Li₂AgAsI₆ (space group R-3, No. 148), P = 6 GPa by HSE06 → volume change -17.22 %
Cd5Zn2Te7 (space group R3m) by r²SCAN → electron band mass 0.10 mₑ